{"formula": "WMoCo2", "sg": "Cmmm", "case": "on the lattice of TaMoCo2", "xc": "DFT (PBEsol)", "average nearest-neighbor distance [angstrom]": 2.622, "mean distance between the tungsten site and the 12 closest atoms [angstrom]": 2.641}
{"formula": "TiW4Ru5", "sg": "P4/mmm", "case": "under biaxial strain of +2.4% in the (001) plane, other dimensions fixed", "xc": "r2SCAN meta-GGA", "average nearest-neighbor distance [angstrom]": 2.726, "shortest center-to-vertex distance in the W coordination polyhedron [angstrom]": 2.760, "maximum first-shell bond length around tungsten [angstrom]": 2.938}
{"formula": "germanium dibromide", "case": "nanosheet", "xc": "DFT (PBEsol)", "average nearest-neighbor distance [angstrom]": 2.797, "thickness between the outermost atoms [angstrom]": 3.203, "a [angstrom]": 3.972, "mean distance between the bromine site and the 3 closest atoms [angstrom]": 2.797}
{"formula": "NbSSe", "case": "nanosheet, uniaxially strained in-plane by +4.5%, normal to a shortest lattice vector", "xc": "DFT (PBEsol)", "average nearest-neighbor distance [angstrom]": 2.502, "thickness between the outermost atoms [angstrom]": 3.186, "shortest center-to-vertex distance in the S coordination polyhedron [angstrom]": 2.455, "maximum first-shell bond length around sulfur [angstrom]": 2.484, "in-plane transverse strain [%]": -1.302}
{"formula": "Ga4PAs3", "sg": "P3m1", "case": "on the lattice of In4PAs3", "xc": "DFT (PBE)", "average nearest-neighbor distance [angstrom]": 2.632, "mean distance between the gallium site and the 4 closest atoms [angstrom]": 2.656}
{"formula": "TaAsCl", "case": "nanosheet, +3.2% uniaxial strain along the shortest lattice vector", "xc": "DFT (PBEsol)", "remark": "doubtful: the cells may differ in a second way, such as a distortion that only some of them made, so their differences needn't come from the stated change", "average nearest-neighbor distance [angstrom]": 2.553, "thickness between the outermost atoms [angstrom]": 3.793, "shortest center-to-vertex distance in the As coordination polyhedron [angstrom]": 2.694, "maximum first-shell bond length around arsenic [angstrom]": 2.715, "in-plane transverse strain [%]": -3.581}
{"formula": "ordered Hf0.5Zr0.5O2", "sg": "R-3m", "case": "lattice parameters set to HfTiO4 values", "xc": "DFT (PBEsol)", "average nearest-neighbor distance [angstrom]": 2.110, "mean distance between the zirconium site and the 8 closest atoms [angstrom]": 2.131}
{"formula": "magnesium zirconate", "sg": "P4mm", "case": "lattice parameters set to MgTiO3 values", "xc": "PBE+D3(BJ)", "average nearest-neighbor distance [angstrom]": 1.978, "mean distance between the zirconium site and the 5 closest atoms [angstrom]": 1.980}
{"formula": "Ge2As2Te5", "sg": "P-3m1", "case": "+1.5% strain along [11-20], no Poisson relaxation", "xc": "rev-vdW-DF2", "average nearest-neighbor distance [angstrom]": 2.915, "shortest center-to-vertex distance in the Ge coordination polyhedron [angstrom]": 2.958, "maximum first-shell bond length around germanium [angstrom]": 3.001}
{"formula": "RbKCd2F6", "sg": "Fm-3m", "case": "on the lattice of RbKZn2F6", "xc": "DFT (PBE)", "average nearest-neighbor distance [angstrom]": 2.249, "mean distance between the cadmium site and the 6 closest atoms [angstrom]": 2.077}
{"formula": "ordered CdS0.75Se0.25", "sg": "R3m", "case": "under biaxial strain of +2% in the (0001) plane, other dimensions fixed", "xc": "DFT (PBE)", "average nearest-neighbor distance [angstrom]": 2.607, "shortest center-to-vertex distance in the S coordination polyhedron [angstrom]": 2.589, "maximum first-shell bond length around sulfur [angstrom]": 2.623}
{"formula": "HfSSe", "sg": "P3m1", "case": "+2.4% shear strain between [11-20] and [1-100]", "xc": "PBE+D3(BJ)", "average nearest-neighbor distance [angstrom]": 2.589, "shortest center-to-vertex distance in the Hf coordination polyhedron [angstrom]": 2.532, "maximum first-shell bond length around hafnium [angstrom]": 2.684}
{"formula": "Cu2MnGaSe4", "sg": "I-4", "case": "+1.6% biaxial strain in the (001) plane, other dimensions held", "xc": "DFT (PBE)", "average nearest-neighbor distance [angstrom]": 2.460, "shortest center-to-vertex distance in the Cu coordination polyhedron [angstrom]": 2.448, "maximum first-shell bond length around copper [angstrom]": 2.455}
{"formula": "ordered Y3Sc0.5In0.5N4", "sg": "C2/m", "case": "+2.25% strain along [001], no Poisson relaxation", "xc": "DFT (PBE)", "average nearest-neighbor distance [angstrom]": 2.405, "shortest center-to-vertex distance in the Y coordination polyhedron [angstrom]": 2.384, "maximum first-shell bond length around yttrium [angstrom]": 2.485}
{"formula": "WZrSe2Te2", "sg": "P3m1", "case": "lattice parameters set to WMoSe2Te2 values", "xc": "rev-vdW-DF2", "average nearest-neighbor distance [angstrom]": 2.672, "mean distance between the zirconium site and the 6 closest atoms [angstrom]": 2.786}
{"formula": "HfWN2", "sg": "P-6", "case": "under biaxial strain of -2.25% in the (0001) plane, other dimensions fixed", "xc": "DFT (PBE)", "average nearest-neighbor distance [angstrom]": 2.072, "shortest center-to-vertex distance in the N coordination polyhedron [angstrom]": 1.989, "maximum first-shell bond length around nitrogen [angstrom]": 2.189}
{"formula": "FeBO3", "sg": "R-3c", "case": "on the lattice of ScBO3", "xc": "DFT (PBEsol)", "average nearest-neighbor distance [angstrom]": 1.539, "mean distance between the iron site and the 6 closest atoms [angstrom]": 2.111}
{"formula": "CaCuTiO4", "sg": "I4mm", "case": "lattice parameters set to SrCuTiO4 values", "xc": "DFT (PBE)", "average nearest-neighbor distance [angstrom]": 2.022, "mean distance between the calcium site and the 8 closest atoms [angstrom]": 2.534}
{"formula": "anatase-type SnO2", "sg": "I41/amd", "case": "on the lattice of ZrO2", "xc": "DFT-LDA", "average nearest-neighbor distance [angstrom]": 2.060, "mean distance between the tin site and the 6 closest atoms [angstrom]": 2.077}
{"formula": "InGaNAs", "sg": "R3m", "case": "shear strain of +3.38% between the [0001] and [1-100] directions", "xc": "DFT (PBEsol)", "average nearest-neighbor distance [angstrom]": 2.237, "shortest center-to-vertex distance in the Ga coordination polyhedron [angstrom]": 2.131, "maximum first-shell bond length around gallium [angstrom]": 2.135}
{"formula": "CuPt-ordered InAs0.5Sb0.5", "sg": "R3m", "case": "shear strain of +2.4% between the [1-100] and [11-20] directions", "xc": "DFT (PBE)", "average nearest-neighbor distance [angstrom]": 2.725, "shortest center-to-vertex distance in the Sb coordination polyhedron [angstrom]": 2.816, "maximum first-shell bond length around antimony [angstrom]": 2.872}
{"formula": "GaSbPAs", "sg": "R3m", "case": "lattice parameters set to GaAlPAs values", "xc": "r2SCAN meta-GGA", "average nearest-neighbor distance [angstrom]": 2.572, "mean distance between the antimony site and the 4 closest atoms [angstrom]": 2.783}
{"formula": "AgVS3", "sg": "R3c", "case": "lattice parameters set to AgNbS3 values", "xc": "DFT (PBEsol)", "average nearest-neighbor distance [angstrom]": 2.268, "mean distance between the vanadium site and the 6 closest atoms [angstrom]": 2.464}
{"formula": "Ge2N2O", "sg": "Cmc21", "case": "under biaxial strain of +1% in the (001) plane, other dimensions fixed", "xc": "DFT (PBEsol)", "average nearest-neighbor distance [angstrom]": 1.794, "shortest center-to-vertex distance in the O coordination polyhedron [angstrom]": 1.771, "maximum first-shell bond length around oxygen [angstrom]": 1.771}